First-principles data

Crystal & Symmetry & System & Functional & Remark & Result \\
\hline
amorphous Ga-Zn oxide (Ga:Zn = 2:1) & - & Ga atom (bonded to 5 O; 3.97 Å from the defect) at an O vacancy holding two H (charge 0; as two H on metals; the missing O was bonded to 2 Ga and 1 Zn; nearest metals Ga at 1.7 Å, Ga at 1.9 Å, Zn at 2.0 Å, Zn at 3.0 Å and Ga at 3.1 Å) & HSE06 on r2SCAN geometries & such values missed their lab check; a learned potential made the glass & quadrupole coupling C_Q of ⁷¹Ga 15.6 MHz \\
CHNH$_2$(a) → CNH$_2$(a) + H(a) on the Si-terminated (110) face of Mo$_5$Si$_3$ & - & - & harmonic transition-state theory on rev-vdW-DF2 & this method missed its lab check on barriers & log10 of the forward rate constant in s⁻¹ (200 °C) 9.1; log10 of the forward rate constant in s⁻¹ (300 °C) 10.1; log10 of the forward rate constant in s⁻¹ (400 °C) 10.7; log10 of the backward rate constant in s⁻¹ (300 °C, per site at unit coverages) 4.1 \\
amorphous oxide with a metal composition of In:Ga:Zn = 1:3:6 & - & Zn atom (bonded to 4 O; 2.65 Å from the defect) at interstitial H (charge +1; as a hydroxyl; nearest metals Zn at 2.4 Å, Zn at 2.4 Å, Zn at 2.6 Å, Ga at 2.8 Å and Zn at 2.8 Å) & r2SCAN meta-GGA & such values missed their lab check; a learned potential made the glass; includes a lasting rearrangement of the glass & quadrupole coupling C_Q of ⁶⁷Zn -18.2 MHz; field-gradient asymmetry η 0.83 \\
InGaZnO$_4$ (amorphous, bare surface) & - & C atom (in C4H12HfN2; bonded to 3 H and N; one of 4 alike) of the adsorbed product of the step Hf(NMe2)3* → Hf(NMe2)2* + NMe2* (earlier: Hf(NMe2)4 dissociates at its bond to NMe2), coverage 0.86 per nm² & r2SCAN+rVV10 & one small patch, and a learned potential made the glass; the product may have lower forms & shortest bond length C-H 1.09 Å; longest bond length C-H 1.10 Å; bond length C-N 1.45 Å; height above the adsorbate-free surface's top heavy atom 3.0 Å \\
zircon (ZrSiO$_4$) & - & (Y$_{\mathrm{Zr}}$–N$_{\mathrm{O}}$) defect complex, charge 0, spin 1, about Cs symmetry, nucleus: Y with 7 O at 2.20 to 2.38 Å and 1 N at 2.69 Å, part of the defect, 2.69 Å from the atom with the most spin & PBEsol on HSE06 geometries & the isotropic part lacks core polarization & isotropic ⁸⁹Y hyperfine coupling a 1.19 MHz; axial ⁸⁹Y hyperfine coupling b (A∥ = a + 2b) -1.17 MHz \\
gas-phase dissociation Pt(CO)3(PMe3) → Pt(CO)2(PMe3) + CO & - & - & ωB97M-V//ωB97X-D3(BJ) & not checked against measurements & bond dissociation energy at 0 K 0.72 eV \\
polar orthorhombic HfO$_2$ (space group 29) with a cation-site Ti fraction of 12.5% & - & (111) film at 0% biaxial strain, one quasi-random Hf28Ti4O64 cell, uniform polarization reversal with the polar and spacer layers swapping roles & r2SCAN+rVV10 & this method missed its lab check; real films switch at far lower fields & intrinsic coercive field from the path's steepest slope (forward) 9.3 MV/cm; intrinsic coercive field from the path's steepest slope (backward) 9.5 MV/cm \\
Cl-substituted hexagonal La$_2$O$_3$(0001), initially bare, with 0.8 O per nm² each swapped for 2 Cl & - & 1.20 nm² cell & r2SCAN+rVV10 & - & number of broken back bonds in the cell 0 \\
germanium (100)-(2×1) with a single hydrogen on each dimer atom, after 1.6 H per nm² are replaced by chlorine & - & 1.28 nm² cell & r2SCAN+rVV10 & from a provisional projection & mean Cl-Ge ICOHP (added Cl bonded to 1 Ge) -6.05 eV; mean Cl-Ge bond order ICOBI (added Cl bonded to 1 Ge) 0.85 \\
the aqueous cleavage of the Ge-Si bond of GeH2F-SiH3 (a cluster model of SiGe) by water & - & 3 further explicit waters, in pure water, direct path with no adduct & ωB97M-V/C-PCM//B3LYP-D4 & this method missed its lab check & Gibbs energy of the reactant complex relative to the separated reactants (25 °C) 16.4 kJ/mol; Gibbs energy of the transition state relative to the separated reactants (Ge-O forms, Ge-Si breaks and 3 H transfers, 25 °C) 178.7 kJ/mol; Gibbs energy of the product complex relative to the separated reactants (25 °C) 0.5 kJ/mol \\
4H-SiC & P63mc & Mg on Si's site next to S on C's site, in its lowest form at each charge & DD-r2SCAN & not checked against measurements & lowest principal value of the elastic dipole (positive if it expands the crystal) (charge +1, Fermi level at the valence band top) 13.7 eV; middle principal value of the elastic dipole (positive if it expands the crystal) (charge +1, Fermi level at the valence band top) 24.0 eV; highest principal value of the elastic dipole (positive if it expands the crystal) (charge +1, Fermi level at the valence band top) 29.9 eV \\
reaction Ru(dmbd)(CO)3* → Ru(CH3C(CH)C(CH2)CH3)(CO)3* + H* on Ru(10-15) precovered with 5.9 O per nm² & - & 1.69 nm² cell, dmbd: 2,3-dimethylbutadiene & rev-vdW-DF2 & the search may have missed a lower arrangement of the layer & C-H distance in the transition state (breaking bond) 1.62 Å; magnitude of the transition state's imaginary frequency (rigid slab) 830 cm-1; net Bader charge on the adsorbate in the transition state -1.15 e; zero-point correction to the forward barrier -0.21 eV \\
W & Pm-3n & I trapped at a vacancy, the lowest of the inequivalent W sites, vacancies in equilibrium, under 1 bar of I2, if no compound forms & RPBE on rescaled r2SCAN geometries & not checked against measurements & log10 of the solubility in I atoms per host atom (100 °C) -75.2; log10 of the solubility in I atoms per host atom (400 °C) -43.8; log10 of the solubility in I atoms per host atom (800 °C) -29.2 \\
Pca2₁ HfO$_2$ with 6.25% In on cation sites, compensated by vacancies on 1.56% of O sites & - & clamped to the polar phase's (111) plane at -2% biaxial strain, in its own lowest orientation, one quasi-random Hf30In2O63 cell & HSE06 on r2SCAN+rVV10 geometries & not checked against measurements & theoretical band gap (counting any defect levels) 5.1 eV \\
α-cristobalite SiO2(101) with 4.9 single silanols per nm² & - & band of the O-C stretch of CH3 bonded to O (the lower in wavenumber of 2 such; one mode per cell) at the reacting site after the step O-Hf(OMe)3* + H2O → O-Hf(OH)(OMe)2* + MeOH (earlier: Hf(OMe)4 monomer binds at O-H and loses OMe as MeOH), 1.6 nm² cell & DFT (PBEsol) & the product may have lower forms & mean length of the stretching bonds 1.413 Å \\
clean Al(111) & - & ordered monolayer of the alcohol C10H5F17O (R-OH → RO* + ½ H2, R = 1H,1H,2H,2H-perfluorodecyl), 2.42 molecules per nm², 1 per cell & r2SCAN+rVV10 on rev-vdW-DF2 geometries & not checked against measurements & work function of the uncoated surface 4.16 eV \\
amorphous In-Zn oxide (In:Zn = 5:1) & - & O atom (bonded to 3 In; 3.54 Å from the defect) at an O vacancy holding one H (charge +1; as H on metal; the missing O was bonded to 2 In and 2 Zn; nearest metals Zn at 1.9 Å, In at 2.2 Å, In at 2.3 Å, Zn at 2.7 Å and In at 3.8 Å) & LAK on r2SCAN geometries & such values missed their lab check; a learned potential made the glass & quadrupole coupling C_Q of ¹⁷O 2.67 MHz \\
aqueous hydrolytic cleavage of the Si-O bond of SiF$_3$-OSi(OH)$_3$ (SiO$_2$ cluster model) with acetic acid assistance & - & 3 further explicit waters, etchant at 1 mol/L, associative path & ωB97M-V/SMD//B3LYP-D4 & this method missed its lab check; the change with temperature is unreliable; a lower path may exist & Gibbs energy barrier at 80 °C (largest rise from the reactants or any minimum reached first) 46.1 kJ/mol; log10 of the Eyring rate per bond in s⁻¹ (80 °C, 1 mol/L of etchant) 6.0 \\
a-In-Ga-O (cation ratio In:Ga = 3:1) & - & O atom (bonded to 3 In; 2.65 Å from the defect) at an O vacancy holding two H (charge 0; as two H on metals; the missing O was bonded to 3 In and 1 Ga; nearest metals In at 2.1 Å, Ga at 2.2 Å, In at 2.3 Å, In at 2.4 Å and In at 3.3 Å) & r2SCAN meta-GGA & such values missed their lab check; a learned potential made the glass & quadrupole coupling C_Q of ¹⁷O 4.82 MHz; field-gradient asymmetry η 0.68 \\
amorphous SiBCN containing 8 atomic percent hydrogen (modeled as Si$_{28}$B$_{24}$N$_{54}$C$_8$H$_{10}$) & - & reaction B-N + CH3OH → B-OCH3 + H-N of one molecule with one B-N bond, mean over 3 typical bonds & r2SCAN on r2SCAN+rVV10 geometries & the same calculation in r2SCAN+rVV10 missed its lab check on reaction energies; the glass is a bond-switching model; this glass's gap and easiest reactions may be those of defects; many such bonds gave no path; at some sites the attacked bond doesn't fully break & reaction energy (from the free gas and the empty glass, negative if favourable) 0.40 eV \\
cubic Y$_2$O$_3$ & - & (Ca$_{\mathrm{Y}}$–Al$_{\mathrm{Y}}$) defect complex, charge 0, spin 1/2, on the Y site with 6 O at a mean 2.28 Å and the Y site with 6 O at a mean 2.28 Å, about C1 symmetry, nucleus: Y with 6 O at 2.23 to 2.38 Å, 2.28 Å from the atom with the most spin & PBEsol on HSE06 geometries & a lower, rearranged state exists & net spin on the atom (in its Voronoi cell) -0.007 electrons \\
unsupported (100) nanosheet comprising 4 cationic layers of orthorhombic Pca21-Hf$_{0.5}$Zr$_{0.5}$O$_2$ & - & polar axis c, Hf and Zr in alternate planes, with 2 × (O replaced by 2 F) on each face per 26 Å² cell & LDA on r2SCAN+rVV10 geometries & not checked against measurements; the bare film is only metastable & energy change from the bare film (per O replaced by 2 F, taking up HF and giving off H2O, negative if favorable) -2.342 eV \\
bromine-assisted abstraction CH$_3$OH* + Br* → CH$_3$O* + HBr* on Mo(321) precovered with 6.3 Br per nm² & - & 1.11 nm² cell & rev-vdW-DF2 & this method missed its lab check on clean surfaces' barriers & activation barrier from the separately adsorbed reactants 0.79 eV; reverse activation barrier from the separately adsorbed products 0.11 eV \\
AlCu$_3$ & Pmmn, no. 59 & unsupported 0.89-nm-thick nanosheet with (001) faces, made, with the a axis shorter than b, 8 atomic layers, both faces Al/Cu-terminated and cut 0.77 Å above the next Cu layer & r2SCAN meta-GGA & this method missed its lab check on elements' work functions & work function 4.54 eV \\